| Compound | Space group | Case | Functional | Remark | Work function Φ [eV] |
|---|---|---|---|---|---|
| zinc-blende FeN (110) surface | - | film 7.5 angstroms in thickness | DFT-PBE | doubtful | 5.08 |
| WMo (010) surface | Imma | film 6.7 angstroms in thickness | DFT-PBE | - | 4.89 |
| Sc3AlN4 (11-20) surface | R-3m | film 4.7 angstroms in thickness | DFT-PBEsol | - | 3.46 |
| WMoSi4 (010) surface | Cmmm | film 11.7 angstroms in thickness | DFT-PBE | - | 4.45 |